Simulation summary

Crystal & Symmetry & System & Method & Remark & Result \\
\hline
LiNbO3-type SnZnO$_3$ & R3c & ε_[1$\bar{1}$00] = +1.2%, uniaxial & r2SCAN & - & m$_h$* (harmonic average over directions) 2.478 m_e; elastic strain energy 1.132 meV atom⁻¹; stress along the uniaxial loading direction (positive for tension) 2.794 GPa \\
Bi$_2$CoBa & Cmcm & - & r2SCAN & - & total magnetic moment per atom 0.25 μB/atom \\
Pd$_2$GeS$_6$ & C2/m & - & rev-vdW-DF2 & - & mean atomic volume 19.3 Å³ per atom \\
Nb$_2$Ta$_2$SrO$_{11}$ & Cm & - & HSE06 & - & E$_f$ -2.96 eV atom⁻¹ \\
CdCaOS & P6$_3$mc & - & PBEsol+D3(BJ) & - & computed E$_g$ (direct) 1.837 eV \\
RhV$_4$Nb & F$\bar{4}$3m & ε_[001] = -1.5%, uniaxial & r2SCAN & - & crystallographic density D$_x$ 7.807 g/cc; mean NN distance 2.590 angstrom; min. Rh–1NN distance 2.864 angstrom; distance from Rh to its farthest first-shell neighbor 3.022 angstrom; mean transverse normal strain 0.548 % \\
NbSnVS$_6$ & R3 & - & r2SCAN+D3(BJ) & doubtful: it includes the strain energy of another functional's geometry & E$_f$ -0.90 eV atom⁻¹ \\
SiSSe & Ima2 & - & AFQMC & - & cohesive energy 4.098 eV atom⁻¹ \\